When an O atom (bonded to 2 In and 1 Ga; 3.09 Å from the defect) at an O vacancy (charge 0; the missing O was bonded to 1 In and 2 Ga; nearest metals Ga at 1.4 Å, Ga at 1.5 Å, In at 2.3 Å, In at 3.3 Å and In at 3.7 Å) in a-InGaZnO4 (cooling rate 270 K/ps) is calculated with r²SCAN (remark: not checked against measurements; a learned potential made the glass; includes a lasting rearrangement of the glass; with the core hole its sign may differ), the initial-state chemical shift of the O 1s binding energy from its mean in the defect-free film is -0.24 eV and the initial-state O 1s core-level shift (CLS) from the same atom's binding energy in the pristine structure is -0.08 eV.